Simulation summary

Calculations on F occupying one O lattice site in an orthorhombic-phase Hf0.5Zr0.5O2 stack with W(001) contacts on both sides (2.2 Å from the electrode's outer plane at interface 2, at a site bonded to 1 W + 2 Zr, 7.5×10¹³ per cm²) with r2SCAN (remark: one site in one model; includes a wider rearrangement of the stack; only its sign was checked against measurements) yield a ΔΦ_B,n (> 0 when the effective work function increases) of 0.00 eV.

With HSE06, we obtain for oxygen vacancy in Pt(111)/amorphous SiO2/Pt(111) capacitor stack (1.7 Å from the electrode's outer plane at interface 2, at a site bonded to 2 Pt + 1 Si, 9.9×10¹³ per cm²) (remark: one site in one model; includes a wider rearrangement of the stack; another form of the defect shifts it differently; run without spin; only its sign was checked against measurements) a ΔΦ_B,n (> 0 when the effective work function increases) of -0.20 eV.

Calculations on Al_N in an amorphous-Al2O3 stack with TiN(001) electrodes on both sides (1.8 Å from the electrode's outer plane at interface 1, at a site bonded to 1 Al + 5 Ti, 8.6×10¹³ per cm²) with PBEsol (remark: one site in one model; the defect moves or rebonds away from this site; includes a wider rearrangement of the stack; only its sign was checked against measurements) yield a ΔΦ_B,n (> 0 when the effective work function increases) of -0.31 eV.

Calculations on oxygen vacancy in Ru(0001)/amorphous Al2O3/Ru(0001) capacitor stack (3.6 Å from the electrode's outer plane at interface 2, in the amorphous Al2O3, at a site bonded to 3 Al, 10.5×10¹³ per cm²) with LAK (remark: one site in one model; only its sign was checked against measurements) yield a ΔΦ_B,n (> 0 when the effective work function increases) of 0.05 eV.

Calculations on vacant O site in a stack of non-crystalline ZrO2 between TiN(001) contacts with 5.2×10¹⁴ more O atoms per cm² (4.1 Å from the electrode's outer plane at interface 1, in the amorphous ZrO2, at a site bonded to 3 Zr, 8.6×10¹³ per cm²) with HSE06 (remark: one site in one model; only metastable here; includes a wider rearrangement of the stack; only its sign was checked against measurements) yield a ΔΦ_B,n (> 0 when the effective work function increases) of -0.18 eV.

Calculations on C_i in the Ru(0001)-electrode/amorphous SiO2/Ru(0001)-electrode stack with 1.1 nm⁻² of excess O (1.0 Å from the electrode's outer plane at interface 1, 10.5×10¹³ per cm²) with r2SCAN (remark: one site in one model; only its sign was checked against measurements) yield a ΔΦ_B,n (> 0 when the effective work function increases) of 0.09 eV.

With LAK, we obtain for C in place of O in the a-SiO2 stack between Mo(110) electrodes, with an added 1.8 O/nm² (1.4 Å from the electrode's outer plane at interface 1, at a site bonded to 2 Mo + 1 Si, 8.9×10¹³ per cm²) (remark: one site in one model; includes a wider rearrangement of the stack; only its sign was checked against measurements) a ΔΦ_B,n (> 0 when the effective work function increases) of 0.09 eV.

With PBEsol, we obtain for La_Hf in the Ti3AlC(001)/m-HfO2(001)/Ti3AlC(001) stack (2.8 Å from the electrode's outer plane at interface 1, at a site bonded to 6 O, 7.5×10¹³ per cm²) (remark: one site in one model; the oxide holds a little charge at the Fermi level; only its sign was checked against measurements) a ΔΦ_B,n (> 0 when the effective work function increases) of 0.12 eV.

Calculations on an N vacancy in a stack of monoclinic HfO2(001) sandwiched between TiN(111) electrodes (1.1 Å inside the electrode from interface 1, at a site bonded to 6 Ti, 6.3×10¹³ per cm²) with LAK (remark: one site in one model; only its sign was checked against measurements) yield a ΔΦ_B,n (> 0 when the effective work function increases) of 0.02 eV.

Calculations on H occupying a lattice O site in a metal/oxide/metal stack of monoclinic HfO2(010) with W(110) contacts and a surplus of 5.6 O atoms per nm² (1.8 Å from the electrode's outer plane at interface 1, at a site bonded to 2 Hf + 2 W, 9.4×10¹³ per cm²) with PBEsol (remark: one site in one model; includes a wider rearrangement of the stack; another form of the defect shifts it differently; only its sign was checked against measurements) yield a ΔΦ_B,n (> 0 when the effective work function increases) of 0.24 eV.

With HSE06, we obtain for interstitial H in a stack of monoclinic HfO2(001) between TaN(001) electrodes (1.8 Å from the electrode's outer plane at interface 1, 7.5×10¹³ per cm²) (remark: one site in one model; includes a wider rearrangement of the stack; only its sign was checked against measurements) a ΔΦ_B,n (> 0 when the effective work function increases) of 0.03 eV.

Calculations on N_i in the W(110)-electrode/amorphous Al2O3/W(110)-electrode stack with 6.2 nm⁻² of excess O (1.3 Å from the electrode's outer plane at interface 1, 8.8×10¹³ per cm²) with LAK (remark: one site in one model; the defect moves or rebonds away from this site; includes a wider rearrangement of the stack; another form of the defect shifts it differently; only its sign was checked against measurements) yield a ΔΦ_B,n (> 0 when the effective work function increases) of 0.16 eV.

With r2SCAN, we obtain for vacant O site in a stack of non-crystalline SiO2 between TiN(001) contacts with 1.7×10¹⁴ more O atoms per cm² (3.9 Å from the electrode's outer plane at interface 1, in the amorphous SiO2, at a site bonded to 2 Si, 8.6×10¹³ per cm²) (remark: one site in one model; only its sign was checked against measurements) a ΔΦ_B,n (> 0 when the effective work function increases) of -0.04 eV.

Calculations on Al on Mo's site in a stack of amorphous Al2O3 between Mo(110) electrodes (in the electrode's outer plane at interface 1, at a site bonded to 3 Al + 10 Mo, 8.9×10¹³ per cm²) with PBEsol (remark: one site in one model; only its sign was checked against measurements) yield a ΔΦ_B,n (> 0 when the effective work function increases) of -0.18 eV.

With LAK, we obtain for Al-for-Hf substitution in a monoclinic HfO2(010) stack with Pt(111) electrodes on both sides (3.1 Å from the electrode's outer plane at interface 1, in the monoclinic HfO2, at a site bonded to 7 O, 9.4×10¹³ per cm²) (remark: one site in one model; the defect moves or rebonds away from this site; run without spin; only its sign was checked against measurements) a ΔΦ_B,n (> 0 when the effective work function increases) of 0.11 eV.

Calculations on F on O's site in a stack of amorphous Al2O3 between Pt(111) electrodes (2.5 Å from the electrode's outer plane at interface 1, at a site bonded to 2 Al + 1 Pt, 9.9×10¹³ per cm²) with r2SCAN (remark: one site in one model; only its sign was checked against measurements) yield a ΔΦ_B,n (> 0 when the effective work function increases) of -0.15 eV.

Calculations on O on N's site in a stack of amorphous HfO2 and amorphous SiO2 between TiN(001) electrodes with 1.7 more O per nm² (in the electrode's outer plane at interface 1 (with the amorphous HfO2), at a site bonded to 5 Ti, 8.6×10¹³ per cm²) with HSE06 (remark: one site in one model; only its sign was checked against measurements) yield a ΔΦ_B,n (> 0 when the effective work function increases) of -0.04 eV.

Calculations on Si on Mo's site in a stack of monoclinic HfO2(010) between Mo(110) electrodes with 5.6 more O per nm² (in the electrode's outer plane at interface 1, at a site bonded to 9 Mo + 2 O, 9.4×10¹³ per cm²) with r2SCAN (remark: one site in one model; includes another atom's leaving its site; another form of the defect shifts it differently; includes a wider rearrangement of the stack; only its sign was checked against measurements) yield a ΔΦ_B,n (> 0 when the effective work function increases) of 0.00 eV.

With r2SCAN, we obtain for vacant O site in a stack of non-crystalline Al2O3 between TaN(001) contacts with 4.8×10¹⁴ more O atoms per cm² (4.1 Å from the electrode's outer plane at interface 1, in the amorphous Al2O3, at a site bonded to 3 Al, 8.0×10¹³ per cm²) (remark: one site in one model; includes a wider rearrangement of the stack; only its sign was checked against measurements) a ΔΦ_B,n (> 0 when the effective work function increases) of -0.04 eV.

With HSE06, we obtain for a Ti vacancy in a stack of orthorhombic Hf0.5Zr0.5O2 between TiN(111) electrodes (in the electrode's outer plane at interface 1, at a site bonded to 3 N + 1 O + 1 Zr, 6.3×10¹³ per cm²) (remark: one site in one model; the defect moves or rebonds away from this site; includes another atom's leaving its site; includes a wider rearrangement of the stack; another form of the defect shifts it differently; the oxide holds a little charge at the Fermi level; run without spin; only its sign was checked against measurements) a ΔΦ_B,n (> 0 when the effective work function increases) of 0.30 eV.

Calculations on vacant O site in a stack of non-crystalline SiO2 between TaN(001) contacts with 4.0×10¹⁴ more O atoms per cm² (3.9 Å from the electrode's outer plane at interface 2, in the amorphous SiO2, at a site bonded to 2 Si, 8.0×10¹³ per cm²) with r2SCAN (remark: one site in one model; only its sign was checked against measurements) yield a ΔΦ_B,n (> 0 when the effective work function increases) of -0.14 eV.

Calculations on an O vacancy in a stack of amorphous SiO2 sandwiched between W(110) electrodes, with an excess of 1.8 O per nm² (3.9 Å from the electrode's outer plane at interface 1, in the amorphous SiO2, at a site bonded to 2 Si, 8.8×10¹³ per cm²) with r2SCAN (remark: one site in one model; only its sign was checked against measurements) yield a ΔΦ_B,n (> 0 when the effective work function increases) of -0.07 eV.

With r2SCAN, we obtain for F on O's site in a stack of amorphous ZrO2 between Pt(111) electrodes (2.4 Å from the electrode's outer plane at interface 1, at a site bonded to 1 Pt + 3 Zr, 9.9×10¹³ per cm²) (remark: one site in one model; includes a wider rearrangement of the stack; another form of the defect shifts it differently; only its sign was checked against measurements) a ΔΦ_B,n (> 0 when the effective work function increases) of -0.02 eV.